At the DFT-LDA level, tetragonal Au2RhLu in P4/mmm, no. 123 (on the lattice of ScRhAu2) shows a DOS near E_F (about ±0.2 eV) of 0.135 states/eV per atom. At the DFT-LDA level, tetragonal WV2Si2 in P4/mbm, no. 127 (remark: doubtful: the average over energy may be far from the value at the Fermi level itself, and can even change the other way) shows a DOS near E_F (about ±0.2 eV) of 0.834 states/eV per atom. At the TM level, tetragonal ZnPt2Ag in I-4m2, no. 119 (on the lattice of RhPt2Zn) shows a DOS near E_F (about ±0.2 eV) of 0.539 states/eV per atom and a ⟨v_F⟩ of 4.829 10⁵ m/s. At the r2SCAN meta-GGA level, ZnNbPt2 in P4/mmm (on the lattice of MgNbPt2) shows a DOS near E_F (about ±0.2 eV) of 0.374 states/eV per atom. According to optB88-vdW, La2PdSi3 in Pmm2 (+2% biaxial strain in the (001) plane) has a DOS near E_F (about ±0.2 eV) of 0.449 states/eV per atom. At the LAK level, cubic PdTa3 in Pm-3n, no. 223 shows a DOS near E_F (about ±0.2 eV) of 0.985 states/eV per atom. According to MS-PBEl, Nb2In in I4/mmm has a DOS near E_F (about ±0.2 eV) of 0.788 states/eV per atom and a ⟨v_F⟩ of 3.540 10⁵ m/s. At the SCAN+rVV10 level, cubic MgZnCaBa in F-43m, no. 216 shows a DOS near E_F (about ±0.2 eV) of 0.866 states/eV per atom and a ⟨v_F⟩ of 3.701 10⁵ m/s. According to DFT (PBEsol), trigonal Zr2Lu3N4 in P-3m1, no. 164 (on the lattice of Y3Zr2N4) has a DOS near E_F (about ±0.2 eV) of 0.403 states/eV per atom. According to DFT (PBEsol), tetragonal CoLuPO in P4/nmm, no. 129 (+1.5% biaxial strain in the (001) plane) has a DOS near E_F (about ±0.2 eV) of 0.300 states/eV per atom, a spin polarization near the Fermi level of 14.59 %, a highest spin magnetic moment among all atomic sites of 0.470 Bohr magnetons, a strain energy of 4.724 meV atom⁻¹ and a mean biaxial stress (tension positive) of 3.736 GPa. At the optB88-vdW level, hexagonal AlW in P6_3/mmc, no. 194 (on the lattice of TaAl) shows a DOS near E_F (about ±0.2 eV) of 0.664 states/eV per atom and a ⟨v_F⟩ of 5.660 10⁵ m/s. At the PBEsol+SOC level, monoclinic PdCo4Mn in P2/m, no. 10 shows a DOS near E_F (about ±0.2 eV) of 0.858 states/eV per atom, a highest spin magnetic moment among all atomic sites of 3.346 Bohr magnetons and a magnitude of the largest atomic orbital magnetic moment of 0.081 Bohr magnetons. At the r²SCAN+D3(BJ) level, hexagonal AlSe in P6_3/mmc, no. 194 shows a DOS near E_F (about ±0.2 eV) of 0.309 states/eV per atom, a ⟨v_F⟩ of 7.851 10⁵ m/s and an E − E(R3m) of 406.7 meV atom⁻¹. According to HSE06 hybrid DFT, Heusler SnPd2Hf (on the lattice of TiPd2Sn) has a DOS near E_F (about ±0.2 eV) of 0.271 states/eV per atom and a ⟨v_F⟩ of 7.074 10⁵ m/s. According to DFT (PBEsol), tetragonal CdRhIrTi in I-4m2, no. 119 (on the lattice of TiIrRhIn) has a DOS near E_F (about ±0.2 eV) of 0.457 states/eV per atom and a ⟨v_F⟩ of 5.418 10⁵ m/s. According to HSE06 hybrid DFT, hexagonal Rh2Ti in P6_3/mmc, no. 194 has a DOS near E_F (about ±0.2 eV) of 0.432 states/eV per atom. At the MS0 level, cubic Ti2WZr in Fm-3m, no. 225 shows a DOS near E_F (about ±0.2 eV) of 1.830 states/eV per atom and a ⟨v_F⟩ of 3.560 10⁵ m/s. According to r2SCAN meta-GGA, tetragonal InV2 in I4/mmm, no. 139 (on the lattice of V2Al) has a DOS near E_F (about ±0.2 eV) of 0.641 states/eV per atom and a ⟨v_F⟩ of 3.705 10⁵ m/s. According to r2SCAN meta-GGA, orthorhombic Pt5Mn in Cmmm, no. 65 has a DOS near E_F (about ±0.2 eV) of 0.775 states/eV per atom, a spin polarization near the Fermi level of 21.05 % and a highest spin magnetic moment among all atomic sites of 4.165 Bohr magnetons. At the r2SCAN meta-GGA level, tetragonal Sn2AlIn in P4/mmm, no. 123 shows a DOS near E_F (about ±0.2 eV) of 0.431 states/eV per atom. At the r²SCAN+rVV10+SOC level, orthorhombic Ti2CSi in Imm2, no. 44 (remark: doubtful: the cells may differ in a second way, such as a distortion that only some of them made, so their differences needn't come from the stated change) shows a DOS near E_F (about ±0.2 eV) of 0.814 states/eV per atom and a ⟨v_F⟩ of 2.159 10⁵ m/s. At the AM05 level, orthorhombic Au2MoTa in Cmmm, no. 65 shows a DOS near E_F (about ±0.2 eV) of 0.913 states/eV per atom and a ⟨v_F⟩ of 4.096 10⁵ m/s. According to r²SCAN+rVV10, rhombohedral MnVF6 in R-3, no. 148 (remark: not the ground state; doubtful: the run may have ended in a false, metastable or unconverged electronic or spin state) has a DOS near E_F (about ±0.2 eV) of 0.902 states/eV per atom and a spin polarization near the Fermi level of -47.59 %. According to DFT (PBEsol), tetragonal Mg4BaGe3 in P4/mmm, no. 123 has a DOS near E_F (about ±0.2 eV) of 0.183 states/eV per atom, an isotropic shear modulus μ (Hill approximation) of 39.93 GPa, a Hill-averaged Young's modulus of 94.85 GPa, an elastic stiffness c11 of 103.4 GPa, an elastic stiffness c12 of 23.15 GPa and an elastic stiffness c13 of 27.47 GPa.